Computed values

Within HSE06, BaSrHf2O6 (P4/mmm) is found to have a computed band gap of 5.1 eV.
Within PBE, In_Sb^× in InGaPSb (P2221) (32 atoms per supercell, pure elements as reference) (remark: doubtful) is found to have a formation energy of 1.2 eV.
Within PBE+D3(BJ), Al3Si (P63/mmc) is found to have a formation energy of 0.1 eV/atom.
Va_S^× (site 3 of 4) in Mg6ZnS7 (R-3m) (42 atoms per supercell, pure elements as reference) was studied in PBE, where its formation energy equals 4.1 eV.